Calculations on Li on Hf's site in HfZrO4 [Cmmm] with DFT (r2SCAN) (remark: this charge state isn't settled) yield a nearest-neighbor Li-O distance (charge state 0) of 1.88 Å, an off-center displacement of Li (charge state 0) of 0.46 Å, a nearest-neighbor Li-O distance (charge state -2) of 2.12 Å and an off-center displacement of Li (charge state -2) of 0.10 Å.